Relaxed structures from a DFT study of interstitial O near the interface of amorphous Al2O3 on amorphous In3GaZn2O8

They can include metastable forms and reference structures, such as a clean host or a free molecule. Learned potentials proposed many of the starting structures, and made any amorphous part.

A periodic cell (Al52Ga10In30O159Zn20, charge -2), relaxed in r2SCAN:
271
Lattice="11 0 0 0 11 0 0 0 26.1985" pbc="T T T"
O 0.377 10.151 0.19
In 8.321 3.515 0.278
O 7.509 9.452 0.257
In 2.535 3.767 0.593
O 5.573 7.127 0.607
Zn 6.838 0.199 0.811
Zn 3.54 0.392 0.756
Ga 5.744 5.241 1.048
O 9.257 5.195 0.997
O 5.947 3.19 1.137
In 3.487 7.464 1.076
In 9.37 9.135 1.129
O 1.334 7.785 1.156
O 3.858 5.22 1.411
In 0.113 6.073 1.422
Zn 0.03 2.493 1.567
O 9.16 2.279 1.706
O 3.287 9.715 1.718
O 3.303 2.069 1.921
Zn 1.344 9.746 1.944
O 1.04 4.025 2.25
O 5.843 0.121 2.472
O 0.86 0.854 2.543
O 9.44 7.503 2.46
O 8.866 10.532 2.616
Zn 8.482 5.696 2.707
In 5.351 2.146 2.81
O 6.543 5.629 2.763
O 3.926 7.298 3.139
Zn 4.147 5.207 3.41
Ga 10.367 0.127 3.499
Ga 2.35 1.562 3.468
Zn 8.871 2.728 3.543
O 0.594 6.544 3.623
In 4.308 9.475 3.557
O 0.279 9.476 3.652
O 7.166 1.965 3.97
O 9.46 4.504 4.031
O 4.74 3.552 4.221
Ga 10.204 7.744 4.172
O 6.188 8.91 4.169
In 7.296 10.696 4.207
O 3.52 0.364 4.297
In 0.68 4.462 4.306
Zn 2.337 7.15 4.31
O 10.016 1.482 4.633
In 6.488 6.887 4.599
O 2.699 5.313 4.828
O 1.787 2.605 4.877
O 8.579 7.142 5.09
O 2.998 8.724 5.261
Zn 1.229 9.502 5.4
In 6.346 2.864 5.676
O 6.9 4.982 5.703
O 8.825 10.137 5.691
O 10.888 8.113 5.933
O 6.343 0.449 6.007
Zn 4.325 0.476 6.068
In 9.009 4.955 6.108
In 3.194 3.908 6.199
O 0.163 4.881 6.288
O 5.26 6.971 6.316
Zn 1.22 1.613 6.526
In 9.237 1.013 6.557
O 4.532 2.359 6.602
O 8.156 2.925 6.79
O 1.119 10.678 6.89
In 8.916 8.39 6.977
Zn 0.432 6.579 7.094
In 3.944 8.24 7.188
O 10.647 2.16 7.438
Zn 5.946 5.495 7.356
O 4.325 10.288 7.641
O 2.189 2.833 7.732
O 9.409 6.381 7.705
O 1.854 7.741 7.888
In 6.497 10.749 8.039
O 4.248 4.729 8.072
O 7.235 8.738 8.198
Ga 0.955 9.444 8.232
O 8.454 0.526 8.475
In 4.056 2.548 8.712
O 6.026 1.724 8.85
O 10.239 9.03 8.817
In 7.858 2.781 8.916
O 6.916 4.829 8.948
In 0.445 2.991 9.124
Zn 8.701 5.619 9.349
O 4.421 8.038 9.329
O 9.529 3.862 9.817
O 1.842 9.631 9.838
Zn 2.337 7.457 9.858
In 3.965 10.089 9.89
O 3.316 1.077 10.047
In 4.938 5.188 10.085
In 6.661 8.269 10.205
O 6.07 10.351 10.225
O 10.932 1.269 10.27
In 9.278 0.107 10.351
O 1.917 3.603 10.416
Ga 10.259 8.02 10.433
O 8.597 7.18 10.551
Zn 1.528 0.375 10.719
O 4.754 3.223 10.662
O 0.62 6.84 10.675
Zn 6.027 1.519 10.898
O 8 1.739 10.922
O 3.268 6.226 11.066
O 6.098 6.452 11.258
Ga 3.206 2.544 11.604
O 9.969 9.509 11.59
In 1.549 5.115 11.856
In 9.318 3.032 11.979
O 3.607 9.472 12.018
O 2.08 1.236 12.345
Zn 7.999 6.332 12.311
In 4.512 7.446 12.302
O 6.205 8.728 12.495
O 4.992 1.329 12.583
O 10.946 4.098 12.708
O 3.045 3.938 12.801
O 8.047 4.513 12.774
Zn 5.235 10.414 12.822
O 10.012 1.354 13.167
Ga 9.94 8.986 13.418
O 8.582 7.729 13.527
Ga 0.814 1.379 13.62
In 2.304 9.229 13.659
O 0.516 8.083 13.803
O 3.434 7.452 13.998
Ga 5.657 2.12 14.11
O 7.48 2.205 14.11
O 5.637 3.958 14.361
Al 7.547 4.042 14.421
Zn 3.691 4.541 14.417
Al 10.968 4.215 14.52
In 7.027 8.629 14.527
O 1.215 10.799 14.494
O 6.115 10.48 14.6
O 1.489 5.277 14.7
O 10.099 5.737 14.772
O 9.4 10.065 14.837
O 0.777 2.646 14.915
In 9.081 1.277 15.14
Al 0.503 6.846 15.163
O 9.252 3.48 15.373
O 7.364 5.63 15.397
O 3.059 9.387 15.677
O 5.148 1.616 15.873
O 4.006 5.801 15.934
Al 3.579 7.63 15.873
O 5.608 7.675 15.862
Al 8.985 6.187 16.05
Al 6.048 0.117 16.222
Al 1.792 10.515 16.193
O 2.953 3.522 16.298
Al 5.759 5.834 16.312
O 10.168 7.522 16.309
O 1.852 7.052 16.354
Al 9.676 9.184 16.404
Al 2.219 5.222 16.489
O 7.943 8.681 16.57
O 7.733 0.497 16.698
Al 1.251 2.584 16.662
O 2.167 1.089 16.822
Al 4.49 2.917 16.931
O 0.254 9.899 16.949
O 0.51 4.279 16.994
O 10.49 1.887 17.194
O 5.706 4.205 17.223
Al 9.697 3.543 17.257
Al 6.455 8.309 17.438
O 5.441 9.896 17.355
O 8.875 5.175 17.529
O 3.894 7.775 17.85
O 7.973 2.89 17.864
O 6.609 6.456 17.909
Al 7.249 4.486 18.075
Al 7.849 1.225 18.307
O 2.434 5.309 18.311
Al 4.075 9.422 18.344
O 2.584 10.246 18.257
O 4.22 2.035 18.422
Al 0.81 9.642 18.626
Al 2.564 1.12 18.659
O 1.481 2.596 18.687
Al 2.63 6.962 18.795
Al 1.029 4.383 18.997
O 1.287 8.033 19.15
O 6.43 0.59 19.184
Al 10.796 1.827 19.156
O 10.178 3.541 19.174
O 6.756 8.584 19.216
O 10.103 9.132 19.246
O 9.216 0.866 19.364
O 0.741 0.236 19.47
O 0.019 5.786 19.49
Al 7.171 6.85 19.632
O 7.441 4.784 19.844
Al 5.042 1.564 19.926
Al 9.405 5.059 19.917
Al 10.621 7.477 19.869
O 8.877 6.845 19.995
O 4.5 9.409 20.148
Al 6.343 10.018 20.287
Al 9.419 10.371 20.258
O 3.334 0.911 20.377
O 3.393 6.808 20.427
O 1.83 4.313 20.804
O 5.889 6.443 20.831
O 5.862 2.878 20.915
O 7.926 10.192 21.095
O 0.409 1.94 21.151
Al 6.083 4.695 21.248
Al 4.758 7.8 21.221
Al 0.887 0.256 21.313
O 5.527 0.401 21.418
Al 2.903 5.52 21.515
O 2.018 9.9 21.547
Al 3.738 10.522 21.477
O 0.082 7.495 21.604
O 9.706 4.727 21.678
O 10.38 10.45 21.716
Al 1.335 3.107 21.984
O 6.106 8.783 21.978
Al 6.391 1.759 22.234
O 4.318 4.612 22.152
Al 1.645 8.187 22.345
Al 0.1 5.798 22.478
O 3.574 8.288 22.54
O 8.084 2.164 22.695
O 1.879 6.341 22.692
Al 7.526 9.498 22.653
O 7.117 4.801 22.783
O 2.729 2.419 22.937
Al 8.689 3.903 22.864
O 0.654 4.083 23.24
O 3.901 10.916 23.315
Al 10.471 10.052 23.414
O 0.919 0.45 23.489
Al 4.079 3.435 23.466
O 8.986 8.902 23.462
O 6.992 10.967 23.649
O 5.528 2.399 23.659
Al 2.568 0.902 23.858
O 0.727 8.823 23.856
O 10.152 6.015 23.958
O 4.994 6.425 24.079
Al 8.29 1.194 24.215
Al 6.538 5.73 24.204
Al 4.088 7.873 24.163
Al 9.294 7.418 24.446
Al 5.327 10.755 24.355
O 9.263 3.591 24.525
O 9.744 0.296 24.586
Al 10.971 4.139 24.849
O 7.567 7.087 24.796
O 5.325 9.055 24.816
Al 0.448 0.735 25.345
O 3.975 3.426 25.257
O 2.785 8.043 25.33
O 2.292 0.821 25.563
O 7.408 1.776 25.633
Al 5.645 2.611 25.575
O 6.566 4.578 25.554
Al 0.991 8.469 25.624
O 5.141 0.756 25.819
O 0.309 2.484 25.794
Al 6.524 8.169 25.791
O 10.218 7.872 25.872
O 1.044 5.051 25.952

A periodic cell (Al52Ga10In30O159Zn20), relaxed in r2SCAN:
271
Lattice="11 0 0 0 11 0 0 0 26.1985" pbc="T T T"
O 0.329 10.073 0.205
O 7.526 9.474 0.251
In 8.245 3.528 0.378
In 2.549 3.765 0.625
O 5.542 7.162 0.611
Zn 6.899 0.235 0.799
Zn 3.572 0.358 0.758
O 9.211 5.2 1.01
Ga 5.731 5.277 1.04
O 5.964 3.208 1.148
In 3.468 7.466 1.091
In 9.382 9.107 1.088
O 1.314 7.734 1.152
O 3.851 5.228 1.411
In 0.085 6.033 1.413
Zn 0.046 2.451 1.612
O 9.178 2.264 1.714
O 3.271 9.691 1.731
O 3.295 2.054 1.905
Zn 1.334 9.71 1.95
O 1.03 4.015 2.261
O 5.854 0.13 2.442
O 9.44 7.503 2.438
O 0.865 0.815 2.547
O 8.863 10.523 2.585
Zn 8.457 5.732 2.721
In 5.339 2.141 2.802
O 6.519 5.645 2.761
O 3.935 7.282 3.155
Zn 4.141 5.209 3.409
Ga 10.345 0.111 3.493
Ga 2.345 1.55 3.458
Zn 8.876 2.747 3.54
O 0.576 6.537 3.635
O 0.261 9.458 3.642
In 4.295 9.471 3.56
O 7.167 1.984 3.953
O 9.448 4.524 4.027
Ga 10.196 7.755 4.149
O 4.716 3.545 4.218
O 6.169 8.931 4.185
In 7.28 10.708 4.157
O 3.549 0.383 4.277
In 0.66 4.463 4.322
Zn 2.323 7.145 4.294
O 10.042 1.503 4.609
In 6.441 6.905 4.582
O 2.676 5.314 4.827
O 1.779 2.598 4.866
O 8.552 7.148 5.06
O 2.988 8.721 5.241
Zn 1.216 9.491 5.375
O 8.832 10.154 5.616
In 6.343 2.88 5.656
O 6.862 5.001 5.688
O 10.86 8.127 5.927
Zn 4.325 0.503 6.048
O 6.36 0.488 5.995
In 8.973 5.024 6.077
In 3.199 3.888 6.153
O 0.121 4.862 6.323
O 5.256 7.008 6.331
In 9.171 1.048 6.478
Zn 1.215 1.592 6.494
O 4.538 2.373 6.618
O 8.176 2.974 6.765
In 8.88 8.431 6.917
O 1.242 10.666 6.854
Zn 0.413 6.593 7.073
In 3.921 8.278 7.165
Zn 5.912 5.507 7.335
O 10.662 1.921 7.532
O 4.314 10.322 7.626
O 2.155 2.869 7.697
O 9.389 6.452 7.687
O 1.822 7.785 7.883
In 6.443 10.783 8.029
O 4.231 4.739 8.079
O 7.24 8.787 8.19
Ga 0.957 9.497 8.216
O 8.383 0.571 8.389
In 4.018 2.589 8.714
O 10.211 9.171 8.827
O 5.983 1.766 8.881
In 7.827 2.801 8.876
O 6.904 4.843 8.928
In 0.432 3.034 9.044
Zn 8.678 5.657 9.3
O 4.385 8.095 9.326
O 9.533 3.904 9.731
Zn 2.365 7.52 9.815
O 1.793 9.723 9.849
In 3.926 10.156 9.872
O 3.257 1.132 10.024
In 4.953 5.205 10.053
In 9.319 0.101 10.158
In 6.674 8.306 10.178
O 6.031 10.37 10.225
O 10.849 1.437 10.436
O 1.893 3.648 10.377
Ga 10.242 8.075 10.39
O 8.605 7.199 10.537
O 0.623 6.916 10.625
Zn 1.488 0.492 10.712
O 4.708 3.269 10.722
Zn 6.025 1.553 10.904
O 8.012 1.718 10.864
O 3.27 6.259 11.022
O 6.12 6.463 11.227
O 9.927 9.567 11.543
Ga 3.139 2.687 11.615
In 1.498 5.211 11.705
In 9.407 2.975 11.809
O 3.618 9.493 12.006
In 4.529 7.486 12.216
Zn 8.011 6.286 12.264
O 2.11 1.323 12.356
O 6.261 8.725 12.472
O 5.03 1.295 12.587
O 10.928 4.194 12.627
O 8.127 4.456 12.76
Zn 5.31 10.402 12.761
O 2.905 4.088 12.858
O 10.095 1.563 13.33
Ga 9.894 9.044 13.332
O 8.635 7.681 13.523
Ga 0.909 1.45 13.687
O 0.505 8.152 13.71
In 2.352 9.266 13.657
O 3.575 7.516 13.983
Ga 5.684 2.007 14.136
O 7.493 2.138 14.158
O 5.654 3.875 14.31
Al 7.518 3.979 14.368
Al 10.63 4.001 14.366
Zn 3.847 4.572 14.373
In 7.059 8.602 14.5
O 1.288 10.85 14.523
O 6.115 10.434 14.618
O 10.181 5.648 14.749
O 9.416 10.061 14.805
O 0.9 2.863 14.869
O 1.766 5.734 14.925
Al 0.301 6.957 15.001
In 9.09 1.241 15.208
O 9.19 3.501 15.368
O 7.371 5.598 15.353
O 2.998 9.298 15.711
Al 3.767 7.644 15.811
O 5.184 1.553 15.909
O 5.661 7.655 15.877
O 4.058 5.792 15.977
Al 8.99 6.094 16.016
O 1.851 6.87 15.98
O 10.127 7.509 16.224
Al 1.811 10.509 16.24
Al 6.084 0.054 16.252
O 3.039 3.476 16.297
Al 5.817 5.813 16.351
Al 9.666 9.198 16.388
Al 1.239 2.58 16.646
Al 2.352 5.075 16.627
O 7.956 8.694 16.558
O 7.767 0.433 16.736
O 2.17 1.101 16.825
O 0.258 9.859 16.947
O 10.489 1.885 17
Al 4.553 2.854 16.959
O 0.619 4.291 17.04
O 5.752 4.169 17.212
Al 9.704 3.499 17.28
O 5.434 9.832 17.36
O 8.891 5.138 17.513
Al 6.513 8.3 17.463
O 3.79 7.744 17.805
O 7.999 2.848 17.857
O 6.634 6.441 17.911
Al 7.273 4.434 18.099
O 2.582 10.241 18.228
Al 7.866 1.191 18.336
Al 4.06 9.384 18.35
O 2.482 5.329 18.37
O 4.229 2.03 18.461
Al 0.81 9.639 18.649
Al 2.572 1.113 18.687
O 1.466 2.571 18.712
Al 2.677 6.952 18.933
Al 1.036 4.372 19.013
O 10.19 3.506 19.137
O 1.291 7.999 19.087
O 6.431 0.567 19.166
O 6.779 8.558 19.228
O 10.116 9.113 19.244
Al 10.841 1.827 19.341
O 9.264 0.857 19.359
O 0.018 5.773 19.436
O 0.765 0.217 19.511
Al 7.18 6.821 19.659
O 7.461 4.764 19.846
Al 9.416 5.04 19.902
Al 10.623 7.453 19.863
Al 5.06 1.548 19.972
O 8.89 6.822 19.988
O 4.496 9.358 20.139
Al 6.342 9.998 20.293
Al 9.43 10.352 20.262
O 3.331 0.886 20.391
O 3.393 6.791 20.526
O 1.808 4.319 20.847
O 5.892 6.412 20.841
O 5.89 2.848 20.96
O 7.93 10.201 21.079
O 0.404 1.924 21.169
Al 6.102 4.657 21.294
Al 4.787 7.777 21.292
Al 0.903 0.225 21.395
O 5.536 0.376 21.396
O 2.025 9.849 21.529
Al 3.747 10.488 21.479
O 9.781 4.665 21.606
Al 2.893 5.499 21.612
O 0.109 7.463 21.585
O 10.377 10.422 21.721
Al 1.315 3.101 22.023
O 6.122 8.792 21.982
O 4.322 4.591 22.187
Al 6.468 1.696 22.296
Al 1.646 8.173 22.369
Al 0.06 5.777 22.485
O 3.572 8.29 22.567
O 8.13 2.286 22.683
Al 7.513 9.576 22.668
O 7.143 4.86 22.81
O 1.837 6.315 22.769
Al 8.773 4.076 22.94
O 2.711 2.421 22.969
O 0.593 4.045 23.288
O 3.927 10.92 23.293
O 0.95 0.438 23.422
Al 10.424 10.029 23.419
Al 4.091 3.404 23.488
O 8.946 8.919 23.479
O 6.993 0.091 23.579
O 5.539 2.39 23.677
O 9.808 5.913 23.765
Al 2.589 0.873 23.854
O 0.7 8.813 23.854
O 4.963 6.451 24.064
Al 6.508 5.766 24.216
Al 4.091 7.915 24.196
Al 8.482 1.483 24.254
Al 5.36 10.811 24.344
Al 9.212 7.394 24.417
O 9.785 0.326 24.578
O 9.298 3.376 24.582
O 7.511 7.119 24.83
O 5.333 9.105 24.815
Al 0.034 3.867 24.928
O 3.965 3.4 25.277
O 2.771 8.048 25.34
Al 0.485 0.621 25.36
O 2.306 0.639 25.54
Al 5.646 2.603 25.583
O 6.55 4.605 25.559
Al 0.974 8.413 25.617
O 7.419 1.794 25.654
O 5.149 0.772 25.83
O 0.413 2.35 25.849
O 10.218 7.773 25.814
Al 6.504 8.214 25.815
O 0.984 4.963 25.945

A periodic cell (Al52Ga10In30O159Zn20, charge -1, net moment 1 μB), relaxed in r2SCAN:
271
Lattice="11 0 0 0 11 0 0 0 26.1985" pbc="T T T"
O 0.341 10.069 0.204
O 7.532 9.464 0.251
In 8.248 3.517 0.377
In 2.548 3.748 0.631
O 5.549 7.159 0.631
Zn 6.919 0.228 0.81
Zn 3.592 0.343 0.784
O 9.221 5.183 1.012
Ga 5.732 5.267 1.045
O 5.969 3.195 1.147
In 3.47 7.455 1.099
In 9.391 9.102 1.082
O 1.317 7.732 1.155
O 3.852 5.217 1.414
In 0.086 6.033 1.417
Zn 0.041 2.432 1.619
O 9.173 2.248 1.714
O 3.274 9.674 1.742
O 3.294 2.043 1.918
Zn 1.338 9.71 1.955
O 1.037 3.989 2.263
O 5.848 0.113 2.437
O 9.447 7.491 2.421
O 0.863 0.802 2.555
O 8.857 10.512 2.579
Zn 8.459 5.722 2.722
In 5.341 2.126 2.794
O 6.524 5.631 2.759
O 3.926 7.264 3.164
Zn 4.135 5.188 3.418
Ga 10.336 0.097 3.498
Ga 2.34 1.546 3.474
Zn 8.866 2.726 3.542
O 0.574 6.519 3.62
O 0.255 9.446 3.638
In 4.281 9.45 3.58
O 7.162 1.963 3.952
O 9.444 4.503 4.018
Ga 10.193 7.737 4.139
O 4.722 3.526 4.2
O 6.16 8.915 4.191
In 7.269 10.697 4.163
O 3.525 0.358 4.282
In 0.657 4.442 4.311
Zn 2.314 7.126 4.307
O 10.038 1.49 4.608
In 6.434 6.886 4.586
O 2.672 5.292 4.824
O 1.771 2.586 4.886
O 8.547 7.135 5.032
O 2.961 8.711 5.246
Zn 1.195 9.493 5.384
In 6.309 2.871 5.643
O 8.823 10.153 5.61
O 6.858 4.991 5.686
O 10.854 8.106 5.911
O 6.32 0.475 5.981
Zn 4.295 0.496 6.053
In 8.971 4.974 6.072
In 3.135 3.911 6.219
O 0.131 4.854 6.297
O 5.192 6.95 6.295
In 9.186 1.034 6.492
Zn 1.185 1.605 6.53
O 4.496 2.375 6.603
O 8.134 2.94 6.745
In 8.878 8.406 6.902
O 1.159 10.67 6.867
Zn 0.393 6.573 7.074
In 3.905 8.247 7.166
Zn 5.889 5.487 7.335
O 10.616 2.05 7.495
O 4.288 10.3 7.618
O 9.37 6.405 7.653
O 2.128 2.844 7.752
O 1.809 7.753 7.871
In 6.443 10.755 8.001
O 4.182 4.731 8.069
O 7.182 8.747 8.086
Ga 0.933 9.461 8.212
O 8.383 0.547 8.396
In 4.008 2.545 8.703
O 10.188 9.104 8.766
O 5.97 1.727 8.866
In 7.809 2.771 8.863
O 6.847 4.811 8.92
In 0.384 3.008 9.131
Zn 8.653 5.593 9.263
O 4.394 8.05 9.297
O 9.455 3.848 9.741
Zn 2.252 7.479 9.831
O 1.809 9.641 9.834
In 3.938 10.116 9.861
O 3.257 1.091 10.027
In 4.846 5.195 10.058
In 6.584 8.238 10.075
In 9.272 0.065 10.198
O 6.053 10.313 10.188
O 10.874 1.315 10.357
O 1.846 3.681 10.43
O 8.507 7.189 10.403
Ga 10.17 8.03 10.351
O 0.514 6.834 10.587
Zn 1.492 0.403 10.704
O 4.663 3.233 10.685
Zn 5.977 1.569 10.884
O 7.968 1.669 10.882
O 3.192 6.276 11.041
O 6.02 6.455 11.201
O 9.89 9.516 11.492
Ga 3.061 2.678 11.575
In 9.222 2.92 11.938
In 1.449 5.229 11.87
O 3.695 9.572 11.991
Zn 7.898 6.313 12.123
In 4.44 7.486 12.261
O 2.109 1.249 12.352
O 10.829 3.978 12.516
O 6.184 8.659 12.503
O 5.305 1.328 12.686
O 8.039 4.532 12.731
O 2.99 4.023 12.839
Zn 5.434 10.425 12.776
O 10.015 1.343 13.283
O 8.598 7.677 13.308
Ga 9.947 8.947 13.304
O 0.694 8.341 13.515
Ga 0.827 1.426 13.623
In 2.452 9.512 13.637
O 1.028 5.574 14.007
O 3.378 7.533 13.981
Ga 5.943 2.124 14.204
O 5.763 3.969 14.341
Al 10.96 4.216 14.256
Al 7.647 4.25 14.439
Zn 3.883 4.475 14.376
O 7.763 2.413 14.491
In 7.05 8.487 14.451
O 6.278 10.442 14.605
O 1.273 10.928 14.599
O 0.928 2.843 14.775
Al 0.833 7.085 14.783
O 9.509 9.895 14.831
In 9.172 0.99 15.227
O 9.498 4.442 15.282
O 10.206 7.24 15.412
O 7.382 5.745 15.481
O 3.041 9.375 15.708
Al 3.623 7.625 15.836
O 5.247 1.585 15.898
O 4.037 5.756 15.902
O 5.57 7.671 15.877
Al 6.112 0.045 16.235
O 1.894 6.886 16.17
O 3.002 3.513 16.293
Al 9.046 6.118 16.258
Al 9.77 8.806 16.326
Al 1.781 10.486 16.288
Al 5.777 5.851 16.39
O 7.899 8.701 16.413
Al 1.243 2.612 16.543
O 10.404 1.989 16.721
Al 2.356 5.193 16.667
O 7.778 0.386 16.759
O 2.079 1.104 16.877
Al 4.53 2.855 16.954
O 0.641 4.309 17.023
O 0.272 9.672 16.964
Al 9.742 3.542 17.304
O 5.708 4.183 17.251
Al 6.496 8.306 17.439
O 5.439 9.861 17.363
O 9.222 7.523 17.541
O 8.867 5.067 17.707
O 7.999 2.822 17.783
O 3.83 7.748 17.852
O 6.577 6.468 17.953
Al 7.234 4.373 18.143
O 2.565 10.236 18.244
Al 7.888 1.182 18.322
Al 4.061 9.398 18.342
O 4.198 2.01 18.449
O 2.51 5.312 18.428
Al 2.525 1.112 18.71
Al 0.795 9.61 18.702
O 1.432 2.577 18.764
Al 2.673 6.965 18.934
Al 1.05 4.38 19.034
O 10.196 3.472 19.146
O 6.446 0.602 19.184
O 1.288 7.984 19.159
O 6.817 8.611 19.208
O 9.296 0.889 19.367
O 10.986 5.763 19.43
O 10.172 9.146 19.423
Al 10.871 1.854 19.498
O 0.783 0.232 19.554
Al 7.195 6.878 19.652
O 7.43 4.696 19.882
Al 9.378 5.027 19.888
Al 10.581 7.445 19.899
Al 5.044 1.554 19.969
O 4.507 9.376 20.141
O 8.86 6.788 20.153
Al 6.352 10.024 20.283
Al 9.435 10.402 20.319
O 3.321 0.895 20.413
O 3.397 6.804 20.538
O 5.907 6.431 20.834
O 1.802 4.335 20.88
O 5.853 2.85 20.975
O 7.922 10.248 21.104
O 0.422 1.925 21.256
Al 6.113 4.671 21.282
Al 4.793 7.787 21.28
O 5.528 0.38 21.404
Al 0.923 0.216 21.453
Al 3.757 10.492 21.49
O 9.8 4.618 21.602
Al 2.904 5.516 21.623
O 0.113 7.432 21.617
O 2.033 9.841 21.558
O 10.363 10.491 21.789
O 6.13 8.794 21.984
Al 1.345 3.118 22.067
O 4.331 4.61 22.199
Al 6.456 1.704 22.291
Al 1.652 8.156 22.376
Al 0.065 5.758 22.486
O 3.588 8.285 22.576
O 8.124 2.274 22.682
Al 7.514 9.576 22.673
O 7.144 4.853 22.815
O 1.854 6.312 22.797
Al 8.775 4.066 22.934
O 2.736 2.43 22.995
O 0.612 4.054 23.321
O 3.939 10.919 23.312
O 0.985 0.439 23.467
Al 4.112 3.425 23.499
O 8.945 8.91 23.487
Al 10.417 10.017 23.457
O 7 0.082 23.6
O 5.55 2.396 23.69
O 9.805 5.892 23.766
Al 2.621 0.887 23.891
O 0.705 8.81 23.863
O 4.966 6.434 24.104
Al 6.517 5.756 24.222
Al 4.097 7.902 24.202
Al 8.476 1.466 24.252
Al 9.216 7.378 24.412
Al 5.371 10.796 24.358
O 9.791 0.324 24.6
O 9.299 3.364 24.581
O 7.517 7.108 24.838
O 5.339 9.091 24.825
Al 0.025 3.873 24.945
O 3.975 3.399 25.29
O 2.778 8.043 25.348
Al 0.502 0.625 25.366
O 2.325 0.66 25.577
Al 5.651 2.589 25.59
O 6.562 4.602 25.569
Al 0.983 8.407 25.62
O 7.423 1.782 25.66
O 5.155 0.762 25.837
O 10.224 7.766 25.808
Al 6.509 8.201 25.823
O 0.416 2.354 25.859
O 0.986 4.964 25.961
